Calculated properties

Compound  Space group  Functional  Volume [Å³/atom]
MgSc3Ru2  P4/mmm  DFT-PBEsol  18